GaPOSe<sub>3</sub> (P1) was studied in MACE-MPA-0 (machine-learned potential), where its incompressibility equals 22 GPa.